Computed values

Task: estimate the SCAN result for CsInMoS4 in F-43m, No. 216.
Answer: CBM effective mass 0.98 m₀

Q: What does r2SCAN give for Ge3N4 in I-43d, No. 220?
A: The energy per atom referenced to the P31c structure is 57.05 meV/atom.

Task: estimate the vdW-DF-cx result for Sr4ICl7 in Pm, No. 6 (remark: doubtful).
Answer: hole effective mass m_h* harmonically averaged over directions 1.562 m₀

Q: What does PBEsol give for Ti4C3N in R-3m (-2.4% biaxial strain in the (0001) plane)?
A: The computed band gap is 0.00 eV.